Simulation summary

When F on O's site next to Ti on Hf's site in HfO2 in Pca21 (charge -1, spin 1, on the O site with 3 Hf at a mean 2.10 Å, about C1 symmetry, nucleus: Ti with 6 O at 2.16 to 2.39 Å and 1 F at 2.20 Å, part of the defect and with the most spin) is calculated with HSE06 hybrid DFT (remark: not checked against measurements; the electron may be partly the host's own), the quadrupole coupling eQVzz/h of ⁴⁷Ti is -24.5 MHz and the field-gradient asymmetry η is 0.19.
We ran r2SCAN+rVV10 on polar orthorhombic (Pca21) Hf0.5Zr0.5O2 with Al on 6.25% of the cation sites and H on 3.12% of the anion sites (stress-free, one quasi-random Hf15Zr15Al2O62H2 cell) and found that its volume per cation site is 33.15 Å³ and its mean polar displacement of the anions from their fluorite sites is 0.243 Å.
When V_As near the Al2O3/In0.5Ga0.5As(110) interface (interface 2 (Al2O3 at the lower (110) face of In0.5Ga0.5As), 9.1 Å into In0.5Ga0.5As, bonded to 2 Ga + 2 In) is calculated with HSE06 hybrid DFT (remark: one site in one model; the defect moves or rebonds away from this site), the net spin moment (charge state -3) is 0.00 μB and the shortest distance across the vacancy, Ga-In (charge state -3) is 2.65 Å.
We ran transition-state theory on PBEsol on a single Zn adatom at an A step (with a square microfacet) of Rh(111) (remark: the same calculation in r2SCAN+rVV10 missed its lab check on barriers; the prefactor is assumed, and may be tenfold off) and found that its rate per path of descending the step by exchange (25 °C) is 0.047 s⁻¹, its rate per path of descending the step by exchange (100 °C) is 26 s⁻¹, its rate per path of descending the step by exchange (250 °C) is 33000 s⁻¹ and its rate per path of descending the step by exchange (400 °C) is 1.8e+06 s⁻¹.
When the first transition state in aqueous cleavage of the Si-N bond of Si(NHSiH3)F2-NHSiH3 (cluster model of silicon nitride) by HF with HCl (3 further explicit waters, etchant at 1 mol/L, its parts already together, associative path; at this point: Si-F forms and H transfer) is calculated with ωB97M-V/SMD//B3LYP-D4, the Si-N Wiberg bond order (bond to the leaving group) is 0.60, the intrinsic atomic orbital charge on the central Si is 1.99 e, the intrinsic atomic orbital charge on the leaving N is -0.97 e and the Si-F Wiberg bond order (forming bond) is 0.06.
We ran detailed balance with unit sticking on r2SCAN+rVV10//rev-vdW-DF2 on N2 adsorbed on Al/Cu-terminated θ-CuAl2(101) (remark: the same calculation in rev-vdW-DF2 missed its lab check on binding energies) and found that its log10 of the desorption rate constant in s⁻¹ (200 °C) is 12.4, its log10 of the desorption rate constant in s⁻¹ (300 °C) is 12.4 and its log10 of the desorption rate constant in s⁻¹ (400 °C) is 12.3.
When Ag on Si's site in zinc-blende SiGe in F-43m (an ordered alloy, net spin 2 μB at charge -1 and 1 μB at charge -2) is calculated with HISS (remark: the spin is unsure; such values missed their lab check), the emission width at 0 K (electron capture at charge -1) is 0.10 eV and the emission width at 0 K (hole capture at charge -2) is 0.10 eV.
When a Si dopant on an Y site (Si_Y) in C-type yttrium sesquioxide (charge +2, spin 1/2, on the Y site with 6 O at a mean 2.28 Å, about C1 symmetry, nucleus: O with 1 Si at 1.68 Å and 3 Y at 2.48 to 2.78 Å, 2.75 Å from the atom with the most spin) is calculated with HSE06 hybrid DFT, the principal ¹⁷O hyperfine value (smallest in size) is 1.89 MHz, the principal ¹⁷O hyperfine value (middle in size) is 2.09 MHz, the principal ¹⁷O hyperfine value (largest in size) is -27.1 MHz and the core-polarization part of the isotropic ¹⁷O hyperfine coupling is 8.06 MHz.